Simulation summary

Q: What does PET-OMat-S (machine-learned potential) give for ThCl4 (space group I41/a)?
A: The formation energy from the elements is -2.39 eV/atom.
Experiment gives it a formation enthalpy of -1186.8 kJ/mol (tetragonal, 298 K).

Q: What does HSE06 give for TaMoS3Te (space group P2/m) (remark: doubtful: it includes the strain energy of another functional's geometry)?
A: The formation energy from the elements is -0.86 eV/atom.

Task: estimate the OFR2 result for intermetallic YScCu (space group I4mm, #107) (remark: doubtful: it includes the strain energy of another functional's geometry).
Answer: formation energy from the elements -0.12 eV/atom

Task: estimate the PBEsol result for titanium aluminum oxide (Ti3AlO) (space group Cmcm, #63).
Answer: formation energy from the elements -1.36 eV/atom

Q: What does r2SCAN give for potassium cadmium chloride (K2CdCl4) (space group C2/m, #12)?
A: The formation energy from the elements is -1.88 eV/atom.

Q: What does LDA give for ordered Ga0.375Al0.625Sb (space group R3m, #160) (remark: doubtful: it includes the strain energy of another functional's geometry)?
A: The formation energy from the elements is -0.12 eV/atom.

Task: estimate the MS-PBEl result for TaAu2Cu (space group P4mm) (remark: doubtful: it includes the strain energy of another functional's geometry).
Answer: formation energy from the elements -0.05 eV/atom

Q: What does LDA give for GeC7 (space group Cm, #8)?
A: The formation energy from the elements is 0.72 eV/atom.

Task: estimate the LDA result for Bi2Se3O10 (space group C2/c, #15) (remark: doubtful: it includes the strain energy of another functional's geometry).
Answer: formation energy from the elements -1.19 eV/atom

Q: What does PET-MAD-S 1.6 (machine-learned potential) give for tin telluride (SnTe5) (space group P2/m, #10)?
A: The formation energy from the elements is -0.06 eV/atom.

Q: What does HSE06 give for Ag2SeO4 (space group Fddd, #70)?
A: The formation energy from the elements is -0.49 eV/atom.
Experimentally, it has a formation enthalpy of -420.5 kJ/mol (298 K).

Task: estimate the LDA result for a 2D slab of NbSiSe (space group P4/nmm, #129) (1 layer) (remark: doubtful: it includes the strain energy of another functional's geometry).
Answer: formation energy from the elements -0.69 eV/atom